{"compound": "Sr2BiI", "space_group": "P4/mmm", "system": "P2/m order with 67% unlike pairs", "method": "HSE06", "calculated band gap [eV]": 0.20}
{"compound": "ordered Ba0.5Sr0.5RuO3", "space_group": "P3m1, No. 156", "method": "MS-B86bl", "calculated band gap [eV]": 0.00}
{"compound": "F6MgMn", "space_group": "P312, No. 149", "method": "WC", "calculated band gap [eV]": 2.27}
{"compound": "Hf2Ni3V", "space_group": "R-3m, No. 166", "method": "HSE06", "calculated band gap [eV]": 0.00}
{"compound": "O4TiV", "space_group": "Pmc21, No. 26", "method": "HSE06", "calculated band gap [eV]": 2.64}
{"compound": "CoFeHf2", "space_group": "P4/mmm, No. 123", "method": "LDA", "calculated band gap [eV]": 0.00}
{"compound": "Cl3F", "space_group": "Cmc21, No. 36", "method": "HSE06+D3", "calculated band gap [eV]": 4.41}
{"compound": "Ni2Te6V", "space_group": "C2/m, No. 12", "system": "at 1.5 GPa", "method": "PBEsol+DMFT", "calculated band gap [eV]": 0.00}
{"compound": "delta-oxovanadium(V) phosphate", "system": "+2% uniaxial strain along [001], other dimensions held", "method": "WC", "calculated band gap [eV]": 1.84}
{"compound": "As2B7PSb4", "space_group": "R3m, No. 160", "method": "r²SCAN", "calculated band gap [eV]": 0.63}
{"compound": "C8H12S4", "space_group": "P-1, No. 2", "system": "at 1.5 GPa", "method": "DD-RSH-CAM", "calculated band gap [eV]": 3.94}
{"compound": "LuNi3Si2", "space_group": "P6/mmm, No. 191", "method": "BEEF-vdW", "calculated band gap [eV]": 0.00}
{"compound": "AuCuPd6", "space_group": "P2/m, No. 10", "system": "on the lattice of Ni6CuAu", "method": "PBEsol+SOC", "calculated band gap [eV]": 0.00}
{"compound": "Cl6Na3Sc", "space_group": "R3, No. 146", "system": "on the lattice of Na3LuCl6", "method": "SCAN", "calculated band gap [eV]": 4.64}
{"compound": "MgV2S4", "space_group": "Pnnm", "system": "on the lattice of MgNb2S4", "method": "PBEsol", "calculated band gap [eV]": 0.23}
{"compound": "ordered Rb0.5Cs0.5ScS2", "space_group": "P-6m2, No. 187", "method": "r²SCAN", "calculated band gap [eV]": 2.11}
{"compound": "Mg2CdSe3", "space_group": "C2/m", "method": "HSE06", "calculated band gap [eV]": 1.40}
{"compound": "C4H10Cl2N10Zn", "space_group": "C2/c", "system": "at 4 GPa", "method": "HSE06", "calculated band gap [eV]": 5.70}
{"compound": "Cd2HgMg3Te6", "space_group": "Cm, No. 8", "system": "+1.5% uniaxial strain along [100]", "method": "M06-SX", "calculated band gap [eV]": 1.92}
{"compound": "ScTiN2", "space_group": "P4/mmm", "method": "PBEsol+DMFT", "calculated band gap [eV]": 0.00}
{"compound": "ordered Ta0.5Nb0.5Ir3", "space_group": "P-6m2, No. 187", "method": "HSE06", "calculated band gap [eV]": 0.00}
{"compound": "Al5N3PAs", "space_group": "Imm2", "system": "+1% biaxial strain in the (010) plane", "method": "OFR2", "calculated band gap [eV]": 0.00}
{"compound": "AlB5N3Sb3", "space_group": "Amm2", "system": "on the lattice of AlB5N3As3", "method": "HSE06", "calculated band gap [eV]": 0.00}
{"compound": "ordered HfS1.2Te0.8", "space_group": "P3m1, No. 156", "system": "+2.25% biaxial strain in the (0001) plane", "method": "LDA", "calculated band gap [eV]": 0.00}